Simulation summary

gaseous RuCp(allyl), name: (allyl)(cyclopentadienyl)ruthenium / ωB97M-V//ωB97X-D3(BJ) (remark: not checked against measurements) / ionisation energy (vertical): 6.96 eV / adiabatic ionization energy (AIE): 6.71 eV / vertical electron affinity: 0.21 eV / AEA: 0.64 eV / vertical detachment energy of the anion: 0.98 eV
Mo in place of one Co atom in the top plane of the ferromagnetic Co(0001) surface / RPBE on rescaled rev-vdW-DF2 geometries (remark: the same calculation in rev-vdW-DF2 missed its lab check on pure metals) / substitution energy ΔE_sub (Mo source: solid Mo, Co sink: bulk ferromagnetic Co): 0.89 eV / segregation energy E_seg with respect to the same type of site at a depth of 4.0 Å (negative if this site is favoured): 0.19 eV
silanol-terminated SiO₂(101) in the α-cristobalite structure, αOH = 4.9 OH/nm² (single silanols only), reaction O-Hf(MeCp)2(OMe)* + H2O → O-Hf(MeCp)(OH)(OMe)* + MeCpH (co-reactant's ligand exchange; following O-H* + Hf(MeCp)2Me(OMe) → O-Hf(MeCp)2(OMe)* + CH4; the grafted Hf is bonded to one O of the surface), in-plane supercell area 1.63 nm² / transition-state theory on r²SCAN+rVV10 (remark: this method missed its lab check on barriers; a higher saddle may lie on the way) / log rate (base 10, s⁻¹ per free site) with the gas at 1 Torr as the initial state, at 100 °C: -2.4 / log rate (base 10, s⁻¹ per free site) with the gas at 1 Torr as the initial state, at 200 °C: -1.4 / log rate (base 10, s⁻¹ per free site) with the gas at 1 Torr as the initial state, at 300 °C: -0.7 / log rate (base 10, s⁻¹ per free site) with the gas at 1 Torr as the initial state, at 400 °C: -0.3 / log10 of the surface reaction rate constant in s⁻¹, starting from the adsorbed state, at 100 °C: -0.7 / log10 of the surface reaction rate constant in s⁻¹, starting from the adsorbed state, at 200 °C: 2.2
Hf(NMe2)4 adsorbed on bare Si0.5Ge0.5(100), with buckled dimers (p(2×2)), coverage 0.82 × 10¹⁴ cm⁻², molecular state / RPBE-D3//r²SCAN+rVV10 (remark: the same calculation in r2SCAN+rVV10 missed its lab check; one random arrangement of the alloy; a bond of the surface opens) / Ead (negative values indicate attraction to the surface): -3.13 eV
reaction Ru(CH2CHCHCH2)(PhEt)* + O* → Ru(CH2CHCHCH2)* + cyclo[C(CH2CH3)CH(O)CHCHCHCH]* on Ru(10-11), PhEt: ethylbenzene / r²SCAN+rVV10//rev-vdW-DF2 (remark: the same calculation in rev-vdW-DF2 missed its lab check; a lower path, on which other bonds change too, may exist; further bonds break past the saddle) / activation barrier with respect to the separately adsorbed reactants: 4.02 eV
4H-SiC, point defect Mo_Si, 4H phase, silicon k position, net charge +2 on the defect / GGA-PBEsol (remark: from a small supercell, whose images affect the defect strongly) / d(Mo–C) for the 4 closest C atoms: 1.95 Å / Mo–C bond-stretching force constant (4 nearest C neighbours): 16.0 eV/Å²
one Na atom on a free-standing trigonal-prismatic (1H) WSe₂ monolayer missing one Se atom from its upper face, landing site for approach from below / r²SCAN+rVV10 / Na Bader charge: 0.90 e / m_Hirshfeld(Na): 0.00 Bohr magnetons / total spin moment M_tot: 1 Bohr magnetons / shortest Na-Se distance: 2.85 Å
anatase TiO₂ co-doped with 1 B and 1 Ta on Ti sites per 8 formula units, stress-free P1 structure, lowest-energy arrangement identified, parent anatase axes, a ≤ b / r²SCAN+rVV10 (remark: not checked against measurements; includes local shifts around the defects) / mean Ti polar displacement ⟨ua⟩: 0.012 Å / site-averaged Ti polar displacement δb: 0.027 Å / average polar displacement of Ti along c: 0.009 Å
V_O in W(110)/a-Al₂O₃/W(110), 1.4 Å from the outermost electrode layer at interface 1, site with 1 Al + 3 W nearest neighbours, areal density 8.8×10¹³ cm⁻² / GGA-PBEsol (remark: one site in one model; another form of the defect shifts it differently; only its sign was checked against measurements) / change in electron barrier height, ΔΦB,n (positive = higher EWF): -0.30 eV
the gas-phase dissociative electron attachment e⁻ + SeI3 → SeI2⁻ + I / r²SCAN-D4//ωB97X-D3(BJ) (remark: not checked against measurements) / thermochemical threshold Eth(0 K): -1.98 eV
the reaction Mo(CH3C(CH2)(CH3)N)((CH3)3CN)(N(CH3)2)2* → Mo((CH3)3CN)(N(CH3)2)2* + CH3C(CH2)(CH3)N* on Mo(321) / harmonic transition-state theory on r²SCAN+rVV10//rev-vdW-DF2 (remark: the same calculation in rev-vdW-DF2 missed its lab check on barriers) / decadic logarithm of the forward rate coefficient in s⁻¹ at 200 °C: 3.1 / decadic logarithm of the forward rate coefficient in s⁻¹ at 300 °C: 4.8 / decadic logarithm of the forward rate coefficient in s⁻¹ at 400 °C: 6.0 / log10 of the site-normalized backward rate constant in s⁻¹ at unit coverages, 300 °C: -11.4
NiSi₂, non-close-packed step running along [11-2] on the (111) surface, fluorite structure, unreconstructed, full Si-Ni-Si trilayer termination, single-layer step on vicinal (021), terrace width 3.8 Å, most stable edge in PBEsol at midpoint chemical potentials, lowest-coordinated edge atom 6-fold Si, 1 excess Si per period relative to bulk and terraces / LDA on rescaled PBEsol geometries (remark: such dipoles came out smaller than the few measured ones) / step-edge dipole p_step per unit cell along the step (positive if the work function drops): -0.246 D
Σ83 (119)[1-10] symmetric tilt grain boundary in diamond-cubic C / HSE (remark: not checked against measurements; a lower structure may exist) / σGB (grain boundary energy): 3.505 J m-2
Y-doped wurtzite Zn₀.₆₇Mg₀.₃₃O with Y on 4.17% of cation sites and charge-compensating vacancies on 2.08% of cation sites, σ = 0, Zn₂₉Mg₁₆Y₂O₄₈ SQS (one configuration), lowest path found for P reversal of 48 f.u., no constraint on the path / HSE06 on r²SCAN+rVV10 geometries (remark: not checked against measurements) / barrier height for polarization switching: 39.9 meV per formula unit
ordered Hf₀.₅Zr₀.₅O₂ (P-1, triclinic), point defect C_Hf, ordered compound, μi set to the pure elements / rev-vdW-DF2 with HSE06 band edges (remark: not checked against measurements) / E_form (EF at midgap): 8.85 eV / stable charge state q at midgap EF: 0.00 e
single gas-phase pair of neutral Cl and Y atoms, most stable electronic state found within the spin-unrestricted approach / scalar-relativistic PBE0 (remark: unlike r2SCAN's) / difference between the numbers of majority- and minority-spin electrons at 1 Å: 2 / difference between the numbers of majority- and minority-spin electrons at 1.1 Å: 2 / difference between the numbers of majority- and minority-spin electrons at 1.3 Å: 0.00